Simulation summary

We ran HSE06 hybrid DFT on Au2InO4 in I41/a and found that its V/N is 12 A^3/atom.